DFT results

Compound  Case  Functional  Remark  ΔE_uptake of the ligand [eV]
α-AlF3(01-12) with one added AlF3 unit  reaction AlBr2* + F* + SiBr4(g) → AlBr3* + SiFBr3(g) at the added Al atom (originally bonded to 5 F), 1.92 nm² cell  RPBE//r2SCAN+rVV10  not checked against measurements; a state may be metastable  0.10
amorphous HfO2 film surface carrying 6.7 fluorine atoms per nm²  reaction Hf(HCOO)3* + F* + HCOOH(g) → Hf(HCOO)4* + HF(g) at a top Hf atom (originally bonded to 5 F and 1 O), periodic surface cell, 1.19 nm² in area  ωB97M-V//r2SCAN+rVV10  not checked against measurements; a state may be metastable; one patch of a glass that a learned potential made; the surface is metastable, as it has a lower form  0.21
NiCl2(10-14)  reaction Ni* + Cl* + HBr(g) → NiBr* + HCl(g) at a top Ni atom (originally bonded to 5 Cl), periodic surface cell, 1.44 nm² in area  rev-vdW-DF2//r2SCAN+rVV10  not checked against measurements  -0.17
β-ZrF4(100) with one added ZrF4 unit  reaction Zr* + F* + Al(CH3)3(g) → Zr(CH3)* + AlF(CH3)2(g) at the added Zr atom (originally bonded to 6 F), periodic surface cell, 1.54 nm² in area  RPBE//r2SCAN+rVV10  not checked against measurements  0.33
fluorinated α-Al2O3 (0001) surface with an F coverage of 10.2 nm⁻²  reaction Al(HCOO)2* + F* + HCOOH(g) → Al(HCOO)3* + HF(g) at a top Al atom (originally bonded to 3 F and 3 O), with surface reconstruction, 1.37 nm² surface cell  rev-vdW-DF2//r2SCAN+rVV10  not checked against measurements; the starting site has a lower form; the surface has many rebuilt forms, and lower ones may exist  0.44
F-covered bixbyite Y2O3(111) with 3.1 F atoms per nm²  reaction Y(hfac)* + F* + Hhfac(g) → Y(hfac)2* + HF(g) at a top Y atom (originally bonded to 3 O and 3 F), periodic surface cell, 1.94 nm² in area  ωB97M-V//r2SCAN+rVV10  not checked against measurements; a state may be metastable  -0.29
β-ZrF4(100)  reaction ZrCl* + F* + HCl(g) → ZrCl2* + HF(g) at a top Zr atom (originally bonded to 6 F), 1.54 nm² cell  RPBE//r2SCAN+rVV10  not checked against measurements  0.61
clean β-Ga2O3(010) surface  reaction GaCl3* + pyridine(g) → GaCl3(py)* (py = pyridine) at a top Ga atom (originally bonded to 3 O), periodic surface cell, 1.37 nm² in area  rev-vdW-DF2//r2SCAN+rVV10  not checked against measurements; a state may be metastable; the surface is metastable, as it has a lower form  -0.82
LaF3(0001)  reaction LaCl* + F* + HCl(g) → LaCl2* + HF(g) at a top La atom (originally bonded to 9 F), periodic surface cell, 1.33 nm² in area  rev-vdW-DF2//r2SCAN+rVV10  not checked against measurements  -0.08
(100)-oriented MgO with a clean surface  reaction Mg(HCOO)* + HCOOH(g) → Mg(HCOO)2* + H* (on O) at a top Mg atom (originally bonded to 5 O), periodic surface cell, 1.41 nm² in area  rev-vdW-DF2//r2SCAN+rVV10  not checked against measurements; a state may be metastable  -0.71
fluorinated monoclinic ZrO2(-111), with 18.0 F per nm²  reaction Zr(HCOO)3* + F* + HCOOH(g) → Zr(HCOO)4* + HF(g) at a top Zr atom (originally bonded to already come out onto the surface, 6.4 Å from its site, and has 6 F), in a rebuilt form of the surface, 1.33 nm² cell  r2SCAN+rVV10  not checked against measurements; includes a rearrangement of the surface; the surface has many rebuilt forms, and lower ones may exist; the surface is metastable, as it has a lower form  0.08
amorphous HfOF2  reaction Hf(hfac)3* + F* + Hhfac(g) → Hf(hfac)4* + HF(g) at a top Hf atom (originally bonded to 6 F), periodic surface cell, 1.39 nm² in area  rev-vdW-DF2//r2SCAN+rVV10  not checked against measurements; a state may be metastable; crowded by its periodic images; one site of one small amorphous model  0.46